Simulation summary

Within r2SCAN, the recoil ejection of N from the surface of pristine Mo(110) after an uptake of 7.2 N atoms nm⁻² (outermost surface N, 3-fold coordinated to Mo, kicked straight out along the normal, lateral cell area 0.84 nm², 0 K) is found to have an average N-Mo bond length to the surface before the kick of 1.99 angstrom, a pre-kick Bader charge of the kicked N of -1.07 e and an average Bader charge on the bonded Mo neighbours prior to recoil of 0.51 e.